First-principles data

According to r2SCAN+D3(BJ), monoclinic KRbTl2O2 (potassium rubidium thallium oxide) (space group Cm, No. 8) (biaxially strained by -0.8% in the (010) plane) has an elastic strain energy of 0.517 meV/atom and an avg. in-plane stress (+ = tension) of -0.439 GPa.
At the PET-OMat-S+D3(BJ) (machine-learned potential) level, orthorhombic ScGaTe3 (scandium gallium telluride) (space group Cmc2_1, No. 36) shows a volume of 30 Å³/atom.
At the r2SCAN+D3(BJ)-ATM level, trigonal SrRhO6I (space group P312, No. 149) shows a ΔEf of -1.4 eV/atom.
At the hybrid DFT (HSE06) level, tetragonal intermetallic Ta2W2Nb (space group I4mm, No. 107) shows a computed electronic band gap of 0.0 eV.
At the SCAN level, rhombohedral Ba3Sc4O9 (barium scandium oxide) (space group R-3m, No. 166) (remark: doubtful: it includes the strain energy of another functional's geometry) shows a ΔEf of -3.6 eV/atom.
At the DFT (r2SCAN) level, CaCo2SiGa (space group I4mm) shows a lowest optical phonon frequency at Γ (imaginary shown as negative) of 164.4 cm-1.
According to vdW-DF3-opt1, BaPdRhGe2 (space group I-4m2) has a computed electronic band gap of 0.0 eV.
According to hybrid DFT (HSE06), orthorhombic KAuSe (potassium gold selenide) (space group Cmcm, No. 63) has a ΔEf of -0.8 eV/atom.